Simulation summary

Q: What does LDA on rescaled PBEsol geometries give for the [011]-oriented step edge on the (100) face of Ni [Fm-3m, #225] (no reconstruction, monolayer-high) (remark: not checked against measurements; fitted to a few narrow terraces)?
A: The step interaction parameter A (E_int/L = A/w² for step length L and terrace width w) is 65 meV Å.

Task: estimate the RPBE on rescaled PBEsol geometries result for the step along [1-11] on the (110) surface of WSi2 (C11b structure, unreconstructed, one layer high) (remark: not checked against measurements; not resolved from the numerical error).
Answer: step interaction parameter A (E_int/L = A/w² for step length L and terrace width w) -50 meV Å